DFT results

When the reaction cyclo[C(C(C)(CH3))CCC(C)CHCH]* → CH3C(C)C(CC)CHCHCC* on Ru(0001) is calculated with harmonic transition-state theory on r²SCAN+rVV10//rev-vdW-DF2 (remark: the same calculation in rev-vdW-DF2 missed its lab check on barriers), the log10(k_f/s⁻¹) at 200 °C is 4.9, the log10(k_f/s⁻¹) at 300 °C is 6.4, the log10(k_f/s⁻¹) at 400 °C is 7.5 and the log10 of the reverse rate coefficient in s⁻¹ at 300 °C is 3.1. We ran rev-vdW-DF2 on an antiparallel bilayer of WS2 in AbA BaB stacking (stacking listed bottom to top, anions in uppercase) (remark: not checked against measurements) and found that its rigid-layer shear (C) mode frequency is 18.0 cm^-1 and its interlayer breathing frequency ω_LB in the rigid-layer model is 31.3 cm^-1. We ran PBEsol on HSE06 geometries on Au(Zn) in OZn (charge +2, spin 1/2, about Cs symmetry, nucleus: Au with 5 O at 2.01 to 2.31 Å, part of the defect, 2.31 Å from the atom with the most spin) and found that its net unpaired spin inside the atomic Voronoi polyhedron is 0.149 electrons. We ran harmonic transition-state theory on rev-vdW-DF2 on the elementary step CHCCH* + O* → CHCC* + OH* on Mo(111) (remark: this method missed its lab check on barriers) and found that its 200 °C forward rate constant per site at unit coverages, log10(k/s⁻¹) is 1.0, its 300 °C forward rate constant per site at unit coverages, log10(k/s⁻¹) is 3.2, its 400 °C forward rate constant per site at unit coverages, log10(k/s⁻¹) is 4.7 and its log10(k_rev/s⁻¹) at 300 °C, per site at unit coverages is 5.5. We ran RPBE-D3//r²SCAN+rVV10 on Ge(NMe2)4 adsorbed on hydroxylated α-Al2O3(0001), with 15.3 bridging OH per nm² (molecular adsorbate, areal density 0.73 nm⁻²) (remark: not checked against measurements) and found that its adsorption energy, defined as E(adsorbate/surface) − E(surface) − E(free adsorbate) is -1.05 eV. When the third intermediate in the aqueous cleavage of the Si-N bond of Si(NH2)F2-NH2 (a cluster model of silicon nitride) by HF2⁻ (3 further explicit waters, etchant at 1 mol/L, associative path; at this point: adduct) is calculated with ωB97M-V/SMD//B3LYP-D4, the Wiberg bond index of the Si–N bond to the leaving group is 0.41, the IAO charge on the central Si atom is 1.94 e and the IAO partial charge of the leaving nitrogen atom is -0.76 e. When Sn replacing Ni at the (110) twin boundary in NiSi with the MnP structure (solute coverage of one atom per 0.68 nm²) is calculated with DFT (PBEsol) (remark: not checked against measurements; the fracture surfaces are metastable), the Rice-Wang strengthening energy per solute atom (positive = strengthening, negative = embrittling), solute in its most stable site on either fracture surface is -3.89 eV. When a surface O atom (bonded to 2 Zr, and to Si of the adsorbate; 0.1 Å above the adsorbate-free surface's top heavy atom) beside reacted SiH2Cl2 (split into ClH2Si (on O and Zr) and Cl (on Zr)) on clean monoclinic ZrO2(-111) surface (coverage = 0.75/nm2) is calculated with PBEsol ΔSCF on r²SCAN+rVV10 geometries (remark: its lab check passed, but had no case like this; other products may be lower), the O 1s BE (vs. E_vac of the adsorbate-free surface, one-point calibration to experiment) is 536.48 eV and the ΔE_B(O 1s) relative to the substrate line is 1.14 eV. When the breaking of the Si-N bond by OH⁻(aq) in SiN_x modeled as the cluster Si(OH)3-NH2 (1 further explicit water, etchant at 1 mol/L, associative path) is calculated with ωB97M-V/SMD//B3LYP-D4 (remark: this method missed its lab check; with so few waters the separated reactants lie too high, so the etchant seems too reactive; ωB97M-V's Si-N barriers are far below those from measured etch rates), the gas-phase electronic term ΔE‡_gas of the Gibbs energy of activation at 25 °C is 26.1 kJ/mol, the solvation contribution to the Gibbs free energy of activation (implicit solvent, 25 °C) is 21.1 kJ/mol, the ΔZPE term of the free-energy barrier ΔG‡ at 25 °C is -4.2 kJ/mol, the ΔH‡_thermal (25 °C, excl. ZPE) is -2.4 kJ/mol and the entropy term (-TΔS) of the free energy barrier at 25 °C is 6.0 kJ/mol. When the B(Si)–Na(i) complex in alpha-quartz O2Si (charge 0, atom: O with 1 B at 1.51 Å, 1 Si at 1.60 Å and 1 Na at 2.20 Å, 1.5 Å from the defect) is calculated with r²SCAN ΔSCF (remark: such values missed their lab check), the O 1s core-level shift relative to the perfect crystal is -0.87 eV, the O 1s BE shift due to initial-state effects, relative to the perfect lattice is -0.73 eV and the final-state contribution to the O 1s core-level shift relative to the perfect crystal is -0.14 eV. We ran ωB97X-D3(BJ) on the gas-phase silylation Si(CH3)3(N(CH3)2) + SiH4 → CH3Si(CH3)2SiH3 + HN(CH3)2 and found that its Si-Si distance (new bond in the first product) is 2.33 Å, its Si-Si Mayer bond order (new bond in the first product) is 0.93, its Hirshfeld charge of the reaction-site Si atom in the first product is 0.29 e, its r(H–N) for the bond formed in the second product is 1.01 angstrom and its Mayer bond order between the newly bonded H and N atoms in the second product is 0.98. When N on Ge's site in diamond-cubic Ge (Fd-3m) (in its lowest form at each charge) is calculated with HSE06 hybrid DFT, the isotropic elastic dipole in charge state +1 with the Fermi level at the VBM (positive for lattice expansion) is -11.4 eV. When the etch reaction InF3(s) + 3 Hacac(g) → In(acac)3(g) + 3 HF(g) of bulk solid InF3 (R-3c) is calculated with rev-vdW-DF2//r²SCAN+rVV10 (remark: only r2SCAN+rVV10 has a lab check's verdict), the energy change of the overall reaction per etched atom is 1.67 eV. We ran HSE06 hybrid DFT on Tc on Hf's site in monoclinic HfO2 (P21/c) (net spin 2 μB at charge +1 and 3 μB at charge 0) (remark: such values missed their lab check) and found that its spectral width of the emission at T = 0 K (e⁻ capture, initial q = +1) is 0.59 eV. When the reaction AlCl3(g) → AlCl2* + Cl* (dissociative adsorption; AlCl2 goes to the N rest atom and Cl to the Ga adatom) at an adatom and the nearest rest atom (bare Ga and bare N) on clean GaN(000-1)-(2×2) surface with Ga adatoms (cell cross-section 1.05 nm² parallel to the surface) is calculated with RPBE//r²SCAN+rVV10 (remark: not checked against measurements), the pre-reaction adsorption energy, negative when bound is -2.97 eV and the reaction energy with the separated reactants as the zero of energy, to the product is -3.59 eV. We ran rev-vdW-DF2 on SiH3Cl adsorbed on the silicon-terminated (021) face of the C49 polymorph of TiSi2 (a axis shortest, b axis longest) (remark: this method missed its lab check on binding energies) and found that its ΔG of adsorption at 200 °C and a pressure of 10 Pa, harmonic adsorbate model is 0.76 eV, its ΔG of adsorption at 300 °C and a pressure of 10 Pa, harmonic adsorbate model is 0.99 eV and its ΔG of adsorption at 400 °C and a pressure of 10 Pa, harmonic adsorbate model is 1.22 eV. When a vacuum-separated Hf0.5Zr0.5O2 (101) slab containing 8 cation planes and constructed from the non-centrosymmetric orthorhombic structure (space group Pca2_1) (P ∥ c, alt. Hf/Zr planes, O swapped for 2 F on both sides, 1× per side per 37 Å²) is calculated with r²SCAN+rVV10 (remark: not checked against measurements; it may have no barrier to the lower form; only metastable), the vacuum level step across the film (positive-polarization side minus negative-polarization side) is -1.85 eV and the shift in bulk-based ionization potential from the bare-slab value (averaged over both surfaces) is 1.77 eV. When the gas-phase reaction SiCl3OCH3 → SiCl3OCH2 + H is calculated with ωB97M(2)//PBE0-D3(BJ) (remark: not checked against measurements), the reaction enthalpy at 298 K is 415.0 kJ/mol. When aqueous Si-O scission with NH3 as the etching species (Si(OH)2F-OSi(OH)3 cluster for SiO2) (3 additional explicit H₂O, etchant at 1 mol L⁻¹, associative reaction path) is calculated with ωB97M-V/SMD//B3LYP-D4 (remark: this method missed its lab check), the ΔE_elec of the adduct intermediate Int3 vs. separated reactants is -17.7 kJ/mol, the electronic energy of TS4 (Si–O bond cleavage) relative to the separated reactants is -11.6 kJ/mol and the relative electronic energy of the product complex (separated reactants set to zero) is -67.5 kJ/mol. We ran ωB97M-V//ωB97X-D3(BJ) on gaseous GaMe3(NCMe) (name: (acetonitrile)trimethylgallium) and found that its change in cation energy upon geometry optimization from the neutral structure is -1.03 eV. We ran transition-state theory on HSE06-D3(BJ)//r²SCAN+rVV10 on the reaction N-H* + SiMe3(NMe2) → N-SiMe3* + HNMe2 (SiMe3(NMe2) = (dimethylamino)trimethylsilane) on amorphous Si3N4 with 4.3 F and 4.3 NH per nm² (1.16 nm² cell, gas at 10 Pa) (remark: not checked against measurements; its edge-sharing tetrahedra may be unusually reactive; one patch of a glass that a learned potential made; the slab has a lower form) and found that its E_a,des of the gaseous product at 250 °C (Arrhenius) is 0.37 eV and its log10 of the first-order rate constant for desorption of the gaseous product in s⁻¹ at 250 °C is 12.4. When the aqueous conversion of [RuF4(H2O)2]⁻ (octahedral, doublet) to [RuF4]⁻ (square planar, quartet) (atom balance closed with H2O(liq)) is calculated with PBE0-D3(BJ)/SMD//B3LYP-D4 with no outer waters (remark: not checked against measurements), the ΔG°(25 °C) is 0.5 kJ/mol. When the N(O)–V(O) complex in N2OSi2 (Cmc21) (charge -1, Cs symmetry, atom: the defect's N, with 2 Si as neighbours) is calculated with r2SCAN meta-GGA (remark: the structure may be metastable in r2SCAN), the highest single-atom vibrational wavenumber with all other atoms frozen is 1163 cm^-1, the second-highest vibrational wavenumber from the single-atom partial Hessian (all other atoms frozen) is 484 cm^-1 and the single-atom vibrational frequency in the softest direction with all other atoms frozen is 306 cm^-1. When a single CO2 molecule on freestanding monolayer h-BN with a pore formed by removing one N atom and its three neighbors and replacing the 6 edge atoms with O (transition-state structure for through-plane transport) is calculated with r²SCAN+rVV10, the pore expansion (mean in-plane displacement of the nearest atoms away from the guest) is 0.03 angstrom, the largest atomic shift in the 2D host lattice is 0.18 angstrom, the sheet deformation energy is 0.05 eV and the net magnetic moment is 0.00 μB.